Simulation summary

hydroxylated (-111) face of monoclinic-phase ZrO2 bearing 4.5 bridging OH groups per square nanometer, F atom (bonded to Si, and to Zr of the surface; one of 2 alike) of intact adsorbed SiF4, coverage 0.75 per nm²
functional: r²SCAN+rVV10
remark: a bond of the surface opens
d(F–Si): 1.72 Å
F–Zr bond length to the surface: 2.38 Å
z coordinate relative to the highest non-hydrogen atom of the slab without adsorbate: 0.6 Å